First-principles data

DFT-r2SCAN predicts that a (0001) slab of rhombohedral La5Se4I (space group R-3m, rhombohedral) has an E_vac − E_F of 3.44 eV.

DFT-r2SCAN gives a (0 0 1) slab of monoclinic RhGeS (space group P2_1/c, monoclinic) an E_vac − E_F of 5.12 eV.

r2SCAN+rVV10 predicts that cubic Be3ZnTe4 (space group P-43m, cubic) has a theoretical density of 5.26 g/cc, a decomposition energy ΔE_d (compound minus competing phases) of 17 meV per atom and an atomisation energy per atom of 3.38 eV per atom.

the Boltzmann equation for a metal (on r2SCAN's electron-phonon coupling, with PBEsol's spin-orbit correction) gives tetragonal Sc3Sb2Te (space group I4/mmm, tetragonal) an electron λ_mfp (300 K, r2SCAN, any SOC correction applied) of 10.5 nm, a phonon contribution to the electrical resistivity at 300 K at the r2SCAN level, with any spin-orbit coupling (SOC) correction included of 22.93 μΩ·cm, a line resistivity at 8 nm linewidth and 300 K (square cross-section, r2SCAN with any spin-orbit coupling correction) of 38.0 μΩ·cm, a r2SCAN Drude scattering time τ of electrons at 300 K, including any SOC correction of 16.1 fs, a resistivity anisotropy ρ_max/ρ_min (r2SCAN, with any spin-orbit correction) of 1.06 and a lowest principal value of ρ_e-ph at 300 K from r2SCAN with any correction for spin-orbit interaction of 22.10 μΩ·cm.

DFT-r2SCAN gives tetragonal Ca2Na5 (space group I4/mmm, tetragonal) a shear modulus G of 4 GPa and a Young's modulus (Y) of 10 GPa.

DFT-r2SCAN gives antiperovskite NiFe3N a bulk modulus B_0 of 205 GPa.

r2SCAN+rVV10 predicts that a (1 2 0) slab of orthorhombic Zn2Au4Y3 (space group Amm2, orthorhombic) has a surface formation energy of 1.41 J m⁻².

DFT-r2SCAN gives a (0 0 1) slab of tetragonal Cd3Zr5 (space group P4/mmm, tetragonal) a surface formation energy of 1.33 J m⁻².

DFT-HSE06 gives tetragonal ordered HgSn0.5Si0.5P2 (space group I-4, tetragonal) (temperature: 300) a κ_L along the highest-κ_L direction (BTE, HSE06, 300 K) of 3.07 W/m·K, an isotopically pure mean κ_L at 300 K (HSE06, BTE) of 2.97 W/m·K, a 4ph share of the total scattering rate of heat-carrying phonons at 300 K (HSE06 phonon BTE) of 24.2 %, a Λ at κ_cum/κ_L = 0.5 (HSE06 phonon BTE, 300 K) of 166.3 nm, a κ_ph(300 K) along a from HSE06 Boltzmann transport calculations of 3.07 W/m·K and a BTE-calculated LTC along the b axis at 300 K using HSE06 of 3.07 W/m·K.

r2SCAN+U, with HSE06's ε∞ predicts that GdTiSbO6 (space group P312) has a static dielectric constant ε_0 of 19.8.

AMSET without the carriers' screening of phonons (r2SCAN's bands fitted to HSE06's, with spin-orbit coupling) gives tetragonal GaCd2CuTe4 (space group I-42m, tetragonal) an AMSET hole drift mobility at T = 600 K of 40 cm2/V·s, an AMSET-calculated p-type power factor maximized over carrier concentration at 600 K of 16.5 μW/(cm K²), a p-type Seebeck coefficient S (10¹⁹ cm⁻³, 600 K, AMSET) of 367 μV K⁻¹, a ZT_max (p-type, T = 600 K, κ_ph assumed) of 0.64, an AMSET hole mobility along the second-best axis at 600 K of 38 cm2/V·s and a Fröhlich scattering rate for holes in the pristine material at 600 K of 73.7 per ps.

DFT-r2SCAN predicts that A7 P has a lowest principal value of ρ_e-ph at 300 K from r2SCAN with any correction for spin-orbit interaction of 37.14 μΩ·cm.